Computed values

crystal & symmetry & case & functional & remark & result & measured \\
\hline
MnBi$_{2}$GeS$_{6}$ & R3 & - & r²SCAN+rVV10 & not the ground state; doubtful: the moment doesn't fit the electron count, so bands are partly filled on this k-mesh & maximum local spin moment 3.459 Bohr magnetons & - \\
La$_{4}$CSe$_{3}$ & P2/c & neutral La vacancy (V$_{\mathrm{La}}$) (next to 2 C and 4 Se), 32-atom cell & r²SCAN+D3(BJ)-ATM & - & density of states within about 0.4 eV of the Fermi energy 0.319 states/eV per atom & - \\
CaHfO$_{3}$ & R$\bar{3}$ & (11$\bar{2}$0) surface plane, 8.3 Å film & hybrid DFT (HSE06) & - & specific surface energy 1.31 J/m2 & - \\
CdZn$_{5}$S$_{6}$ & Cm & neutral antisite Zn on the Cd sublattice (Zn$_{\mathrm{Cd}}$), 48-atom cell, from the pure elements & DFT (LDA) & doubtful: it includes the strain energy of another functional's geometry & defect formation enthalpy ΔH$_{f}$ -0.16 eV & - \\
HfPt$_{4}$S$_{4}$Se$_{6}$ & Cm & sheet, 1 layer & HISS+SOC & - & calculated minimum vertical band gap 1.797 eV & - \\
PbSe & P6$_{3}$/mmc & (11$\bar{2}$0) surface plane, 6.3 Å film & BLYP & - & calculated VBM–CBM gap 0.00 eV & bulk PbSe (NaCl type, Fm-3m): band gap 0.26 eV (at L) \\
NaAg3ZrSe2S2 & Cmm2 & - & DFT (r2SCAN) & - & electron band mass 0.32 m_e & - \\
LaPtGe$_{3}$ & P2/m & - & HISS & - & calculated VBM–CBM gap 0.00 eV & - \\
W$_{2}$TiMoTe$_{8}$ & P3m1 & substitutional As impurity at the Te site (As$_{\mathrm{Te}}$) (site 8 of 8), 1 in 24 & DFT (LDA) & - & density of states within about 0.4 eV of the Fermi energy 0.373 states/eV per atom & - \\
WMoC & P$\bar{3}$m1 & neutral antisite Mo on the W sublattice (Mo$_{\mathrm{W}}$), 24-atom cell & DFT (r2SCAN) & - & average outward movement of the atoms coordinating the defect site 0.013 angstrom; largest atomic shift in the host crystal 0.021 angstrom & - \\
Ta$_{2}$W$_{4}$Mo & Cm & (010) surface plane, 4.5 Å film & vdW-DF-C09 & - & density of states within about 0.2 eV of the Fermi energy 1.069 states/eV per atom & - \\
SnGeTe$_{2}$ & Pm & substitutional Pb impurity at the Ge site (Pb$_{\mathrm{Ge}}$) (site 2 of 2), 1 in 8 & hybrid DFT (HSE06) & - & calculated width of the largest electronic gap close to E$_{F}$ 0.621 eV; calculated E$_{gap}$ (HOMO-LUMO) 0.621 eV & - \\
La$_{2}$Zn$_{3}$Ga$_{2}$ & C2/m & - & DFT-PBEsol & - & bulk modulus B$_{0}$ 66 GPa & - \\
Mg2Cd3S5 & Imm2 & (010) surface, 10.2 Å film & DFT (LDA) & - & calculated minimum vertical band gap 1.903 eV & - \\
SrAl2Ge2O8 & P-3 & - & DFT (r2SCAN) & - & electron band mass 0.44 m_e & - \\
CoNi$_{3}$Si$_{8}$ & Fmmm & neutral Ni vacancy (V$_{\mathrm{Ni}}$) (site 1 of 2), 24-atom cell, from the pure elements & DFT (r2SCAN) & - & defect formation enthalpy ΔH$_{f}$ 2.91 eV & - \\